Simulation summary

* Zr segregant at the Σ11 (332)[1-10] STGB in fcc Cu, solute on the Cu site 3.6 Å away from the interface plane, boundary area of 1.20 nm² per solute atom: DFT-r2SCAN (remark: this method missed its lab check) E<sub>seg</sub> relative to a substitutional site in bulk Cu (negative if bound) -0.45 eV